DFT results

Compound, Symmetry, Functional, Magnetic moment per atom [μB per atom]
In₃Pb₃Y₂, No. 47, r²SCAN, 0.0